First-principles data

## SrLa₃Fe (Pm3̄m)
DFT (r2SCAN) results
ΔEf: 0.18 eV per atom

## Mo₃PtCuN (P2₁3)
DFT (r2SCAN) results
bulk modulus B: 293 GPa

## CsAgPb₂Cl₇ (I4̄m2)
r²SCAN+rVV10 results
unscreened Drude plasma energy: 2.09 eV
minimum unscreened plasma energy over polarizations: 0.17 eV
lowest plasmon energy ħω_pl: 1.25 eV
above-plasmon transparency window width: 0.77 eV
solar energy absorption of an opaque layer: 80 %
light transmittance τv of a 10 nm layer: 88 %

## MgHf₂Ga₉ (P4/mmm)
DFT (r2SCAN) results
5d orbital population per Hf atom (occupied states): 3.3
normalized first moment of the occupied Hf 5d projected density of states about EF: -3.04 eV
4s orbital population per Ga atom (occupied states): 1.1
normalized first moment of the occupied Ga 4s projected density of states about EF: -6.39 eV
4p orbital population per Ga atom (occupied states): 2.1
normalized first moment of the occupied Ga 4p projected density of states about EF: -4.21 eV

## MoMnP (Pnma)
DFT (r2SCAN) results
average net Bader charge per Mo atom: 0.72 e
average net Bader charge per Mn atom: 0.47 e
average net Bader charge per P atom: -1.19 e

## Fe3PtP4 (Pm)
DFT (r2SCAN) results
Fe–P nearest-neighbor distance: 2.15 Å
Pt–P nearest-neighbor distance: 2.31 Å

## YZrGa₄ (Immm)
DFT (r2SCAN) results
average net Bader charge per Y atom: 1.60 e
average net Bader charge per Zr atom: 1.44 e
average net Bader charge per Ga atom: -0.76 e

## NdDyS3 (Pnma)
hybrid DFT (HSE06) results
remark: 4f levels left out
calculated bandgap: 1.50 eV

## Sc₃Ni₂Cu (P4/mmm)
DFT (r2SCAN) results
Vzz(Cu): -0.10 ×10²¹ V/m²
Cu quadrupolar asymmetry parameter ηQ: 0.00
Cu quadrupolar coupling magnitude: 0.553 MHz
highest nuclear quadrupole resonance frequency of copper: 0.277 MHz

## V2WCr (P4/mmm)
DFT (r2SCAN) results
vanadium 3d density of states at the Fermi energy per eV per vanadium atom: 0.90
tungsten 5d density of states at the Fermi energy per eV per tungsten atom: 0.60
chromium 3d density of states at the Fermi energy per eV per chromium atom: 0.66

## CuNb₁₃O₃₃ (C2/m)
DFT (r2SCAN) results
bulk modulus under hydrostatic loading: 179 GPa

## BiTiGeO₆ (P3̄1c)
DFT (r2SCAN) results
magnetic moment per atom: 0.00 Bohr magnetons per atom

## Rb₄VSe₄ (P4₂/nmc)
r²SCAN+rVV10 shifted to the HSE06 gap results
refractive index n (λ → ∞): 1.97
optical permittivity ε_opt: 3.88
589 nm refractive index: 2.05
long-wavelength birefringence: 0.006
Δn at 589 nm: 0.012
E_onset (direct absorption, α = 1/μm): 1.94 eV

## Sc2MoAl3 (R-3m)
DFT (r2SCAN) results
L*: 76
color coordinate a*: 2
yellowness (b*): -2
metric chroma C*ab: 2

## Fe₂RhPt₄Cu (P4mm)
DFT (r2SCAN) results
on-site magnetic moment m_Rh: 1.04 μB
on-site magnetic moment m_Cu: 0.05 μB

## K₂EuF₆ (Immm)
DFT (r2SCAN) results
average Bader volume of K: 18.6 Å^3
average Bader volume of Eu: 13.4 Å^3
average Bader volume of F: 15.5 Å^3

## Rb₂CaNpO₆ (Fm3̄m)
DFT (r2SCAN) results
4p orbital population per Rb atom (occupied states): 5.9
normalized first moment of the occupied Rb 4p projected density of states about EF: -8.81 eV
6d orbital population per Np atom (occupied states): 1.8
normalized first moment of the occupied Np 6d projected density of states about EF: -3.06 eV
5f orbital population per Np atom (occupied states): 3.6
normalized first moment of the occupied Np 5f projected density of states about EF: -2.13 eV

## Sr3Au2Al7 (R-3m)
DFT (r2SCAN) results
remark: metallic, and in good metals electrons carry most of the heat
B/G ratio: 1.53
longitudinal speed of sound: 4.76 km s⁻¹
transverse acoustic velocity: 2.82 km s⁻¹
Debye velocity: 3.12 km s⁻¹
Debye temp.: 333 K
minimum phonon thermal conductivity: 0.74 W/m-K

## Li2NiO2 (P-3m1)
r²SCAN+U results
electron effective mass m*: 8.50 m_0

## NaLi4ReO6 (C2/m)
r²SCAN shifted to the HSE06 gap results
E_onset (direct absorption, α = 1/μm): 3.90 eV
calculated optical absorption onset relative to Eg: 0.18 eV
E_onset (direct absorption, α = 10/μm): 4.04 eV
589 nm absorption coefficient due to k-conserving transitions: 0.00 per μm
ideal solar cell efficiency for a 0.5 μm thick absorber with direct absorption only: 0.1 %

## FeU₂S₅ (C2/c)
DFT (r2SCAN) results
magnitude of the spin contribution to the iron magnetic moment in the presence of SOC: 3.40 μB
magnitude of the spin contribution to the uranium magnetic moment in the presence of SOC: 1.82 μB

## Na₂PtH₄ (I4/mmm)
DFT (r2SCAN) results
shear modulus: 14.2 GPa
modulus of elasticity in tension: 36.0 GPa
Poisson's ratio ν: 0.27
crystal density: 4.53 g cm⁻³
bulk modulus under hydrostatic loading: 25.9 GPa
universal anisotropic index: 0.54

## V₈W₃Al (R3m)
DFT (r2SCAN) results
bulk modulus B: 217 GPa

## W₂Mn₂₁C₆ (Fm3̄m)
DFT (r2SCAN) results
plasma frequency: 1.12 eV
RMS Fermi velocity: 1.16 ×10⁵ m/s
bulk resistivity × electron mean free path: 50.1 ×10⁻¹⁶ Ω m²
degree of spin polarization of the current: 53 %